DFT results

At the r2SCAN+rVV10 level, Bi2InGaO6 in Pm shows a net magnetic moment μ of 0.00 μB per atom.